Simulation summary

When In4BiSb3O8 (R-3m) is calculated with SevenNet-0 (machine-learned potential), the elastic constant C44 is 12.62 GPa, the highest zone-centre vibration of the computed cell is 526.4 cm⁻¹, the Poisson's ratio (Hill average) is 0.382, the longitudinal speed of sound in a polycrystal is 4.415 km/s, the transverse speed of sound in a polycrystal is 1.931 km/s and the elastic Debye temperature is 253.5 K. When CuPt2Ti (P4/mmm, #123) is calculated with DFT (PBEsol), the elastic constant C44 is 86.84 GPa. When GaZr2C (P63/mmc, #194) is calculated with SevenNet-0 (machine-learned potential), the elastic constant C44 is 44.48 GPa, the Poisson's ratio (Hill average) is 0.344, the longitudinal speed of sound in a polycrystal is 5.291 km/s, the transverse speed of sound in a polycrystal is 2.583 km/s and the elastic Debye temperature is 333.4 K. We ran MACE-MPA-0 (machine-learned potential) on InPd7 (I4/mmm, #139) and found that its elastic constant C44 is 73.83 GPa, its Poisson's ratio (Hill average) is 0.352, its longitudinal speed of sound in a polycrystal is 4.248 km/s, its transverse speed of sound in a polycrystal is 2.028 km/s and its elastic Debye temperature is 269.4 K. When Ru7Mo (P-6m2, #187) is calculated with PET-MAD-S 1.6 (machine-learned potential), the elastic constant C44 is 102.7 GPa, the Poisson's ratio (Hill average) is 0.295, the longitudinal speed of sound in a polycrystal is 5.779 km/s, the transverse speed of sound in a polycrystal is 3.116 km/s and the elastic Debye temperature is 432.0 K. We ran PET-OMAD-S (machine-learned potential) on NbMoO4 (I-4m2) and found that its elastic constant C44 is 18.70 GPa, its Poisson's ratio (Hill average) is 0.332, its longitudinal speed of sound in a polycrystal is 6.975 km/s, its transverse speed of sound in a polycrystal is 3.501 km/s and its elastic Debye temperature is 522.0 K. When Bi2In6Ni (P-62m, #189) is calculated with PET-OMat-S (machine-learned potential), the elastic constant C44 is 14.93 GPa, the Poisson's ratio (Hill average) is 0.377, the longitudinal speed of sound in a polycrystal is 2.814 km/s, the transverse speed of sound in a polycrystal is 1.252 km/s and the elastic Debye temperature is 140.7 K. We ran HSE06 hybrid DFT on RbBrF (I4/mmm, #139) and found that its elastic constant C44 is 3.31 GPa, its Poisson's ratio (Hill average) is 0.333, its longitudinal speed of sound in a polycrystal is 2.783 km/s, its transverse speed of sound in a polycrystal is 1.392 km/s and its elastic Debye temperature is 153.8 K. We ran PET-MAD-S 1.6 (machine-learned potential) on SnGe3C2 (P3m1) and found that its elastic constant C44 is 60.22 GPa, its Poisson's ratio (Hill average) is 0.243, its Vickers hardness (empirical estimate) is 9.781 GPa, its longitudinal speed of sound in a polycrystal is 5.660 km/s, its transverse speed of sound in a polycrystal is 3.299 km/s and its elastic Debye temperature is 425.6 K. When Ga2Co2Sr (P4/nmm, #129) is calculated with MACE-MPA-0 (machine-learned potential), the elastic constant C44 is 34.10 GPa, the Poisson's ratio (Hill average) is 0.323, the longitudinal speed of sound in a polycrystal is 4.061 km/s, the transverse speed of sound in a polycrystal is 2.078 km/s and the elastic Debye temperature is 265.4 K. We ran SevenNet-l3i5 (machine-learned potential) on Al5Ni2CoRu2 (P4/mmm, #123) and found that its elastic constant C44 is 67.53 GPa, its Poisson's ratio (Hill average) is 0.341, its longitudinal speed of sound in a polycrystal is 6.410 km/s, its transverse speed of sound in a polycrystal is 3.150 km/s and its elastic Debye temperature is 452.1 K. When Al3NiRhRu (P4mm, #99) is calculated with PET-OMat-S (machine-learned potential), the elastic constant C44 is 105.8 GPa and the Poisson's ratio (Hill average) is 0.261.